With DFT (PBE), we obtain for a neutral vacancy on the Ti sublattice (VTi) (site 1 of 3) in ordered Zr₀.₂₅Ti₀.₇₅Si₀.₇₅Ge₀.₂₅ (No. 6) (32-site supercell) an electronic density of states near the Fermi level (within about 0.4 eV) of 0.469 states/eV per atom.

With rev-vdW-DF2, we obtain for As substituting for Se in TaWS3Se (P3m1) (1 in 4) an electronic density of states near the Fermi level (within about 0.4 eV) of 0.563 states/eV per atom.